First-principles data

Within PBE+D3(BJ), a neutral S vacancy (site 1 of 7) in W2Mo2SeS7 [Cm] (24-atom cell, from the pure elements) is found to have an E_f of 3.43 eV.

Within DFT (PBEsol), neutral antisite Te on the Zn sublattice (Te(Zn)) in HgZnSeTe [R3m, no. 160] (28-atom supercell, elemental reference states) (remark: doubtful) is found to have an E_f of 1.67 eV.

A neutral Sb vacancy in ThSbSe [P4/nmm] (24-atom cell, from the pure elements) was studied in DFT (r2SCAN) (remark: doubtful), where its E_f equals 0.88 eV.

Within PET-OMAD-S (machine-learned potential), a neutral Mo vacancy (V(Mo)) in A15 Mo3Al [Pm-3n, no. 223] (Mo-rich environment, 32 atoms per supercell) is found to have an E_f of 3.36 eV.

A neutral Si vacancy (V(Si)) (site 5 of 5) in SiGe [Cm, no. 8] (Si-rich environment, 30 atoms per supercell) was studied in DFT (PBE) (remark: doubtful: it includes the strain energy of another functional's geometry), where its E_f equals 2.19 eV.

Within DFT (r2SCAN), a neutral N vacancy (next to 5 Sc and 1 Y) in YSc4N5 [I4/mmm] (50-atom cell, from the pure elements) is found to have an E_f of 3.72 eV.

Within DFT (r2SCAN), a neutral As interstitial in RbZn4As3 [P4/mmm] (32-atom cell, from the pure elements) is found to have an E_f of 1.89 eV.

Within PET-OMat-S (machine-learned potential), a neutral S interstitial (S(i)) in PdTaNbS6 [Cm, no. 8] (27-atom supercell, elemental reference states) (remark: doubtful: it includes the strain energy of another functional's geometry) is found to have an E_f of 1.90 eV.

Within DFT (PBEsol), a neutral Ge interstitial (Ge(i)) in Ge5Si3 [Cm, no. 8] (Si-rich environment, 32 atoms per supercell) (remark: doubtful) is found to have an E_f of 2.36 eV.

Within MACE-MPA-0 (machine-learned potential), a neutral In-on-Ga antisite (site 1 of 4) in InGaN2 [P3m1] (48-atom cell, from the pure elements) is found to have an E_f of 0.90 eV.

Within DFT (PBEsol), neutral antisite Sn on the Si sublattice (Sn(Si)) in SnSi3C4 [P-43m, no. 215] (64-atom supercell, elemental reference states) (remark: doubtful: it includes the strain energy of another functional's geometry) is found to have an E_f of 2.28 eV.

A neutral As-on-P antisite (next to 3 Al and 1 Ga) in GaAl3P2As2 [Pm] (32-atom cell, from the pure elements) was studied in DFT (PBE), where its E_f equals 0.26 eV.

Within SCAN, neutral antisite Pt on the Se sublattice (Pt(Se)) (site 2 of 2) in Pt4TeS3Se4 [P3, no. 143] (36-atom supercell, elemental reference states) (remark: doubtful: it includes the strain energy of another functional's geometry) is found to have an E_f of 0.81 eV.

Within LAK, a neutral Hf vacancy (V(Hf)) in TaHfC2 [P-6m2, no. 187] (32-atom supercell, elemental reference states) (remark: doubtful: it includes the strain energy of another functional's geometry) is found to have an E_f of 6.11 eV.

A neutral Al vacancy (V(Al)) in wurtzite AlN [P6_3mc, no. 186] (N-rich environment, 36 atoms per supercell) was studied in SevenNet-0+D3(BJ) (machine-learned potential), where its E_f equals 6.87 eV.

A neutral Cd vacancy (V(Cd)) in Cd4Te3Se [P-43m, no. 215] (32-atom supercell, elemental reference states) was studied in SevenNet-0 (machine-learned potential), where its E_f equals 1.61 eV.

A neutral Cu interstitial (Cu(i)) in CuHfTiSb3 [Pmm2, no. 25] (24-atom supercell, elemental reference states) was studied in DFT (LDA) (remark: doubtful: it includes the strain energy of another functional's geometry), where its E_f equals 0.56 eV.

Within DFT (PBEsol), neutral antisite Ge on the Ga sublattice (Ge(Ga)) (site 1 of 2) in MgGa2GeN4 [I-4, no. 82] (40-atom supercell, elemental reference states) is found to have an E_f of 1.99 eV.

Neutral antisite As on the P sublattice (As(P)) in InBPAs [P3m1, no. 156] (36-atom supercell, elemental reference states) was studied in DFT (PBE) (remark: doubtful: it includes the strain energy of another functional's geometry), where its E_f equals 0.67 eV.

Within DFT (PBE), a neutral Mo-on-Cu antisite in WMoCuAl5 [P4/mmm] (32-atom cell, from the pure elements) is found to have an E_f of 1.54 eV.

Within PET-OMat-S (machine-learned potential), a neutral N vacancy (site 2 of 2) in beta-Si3N4 [P63/m] (28-atom cell, N-rich) is found to have an E_f of 4.96 eV.

Neutral antisite Ga on the Sc sublattice (Ga(Sc)) in Sc2InGaO6 [P-3m1, no. 164] (30-atom supercell, elemental reference states) was studied in DFT (PBE) (remark: doubtful: it includes the strain energy of another functional's geometry), where its E_f equals 3.78 eV.

Within MACE-MPA-0+D3(BJ) (machine-learned potential), a neutral O vacancy (V(O)) in ZrO2 [P4_2/nmc, no. 137] (O-rich environment, 24 atoms per supercell) is found to have an E_f of 5.88 eV.

Within DFT (PBEsol), a neutral Li interstitial (Li(i)) in SnGeSiN4 [Cc, no. 9] (28-atom supercell, elemental reference states) is found to have an E_f of 1.72 eV.